First-principles data

Calculations on Hf2NbWO8 (P1) with PBE yield an alloy formation enthalpy from the Pc parent compounds HfWO4 and HfNbO4 of 1.187 meV per atom.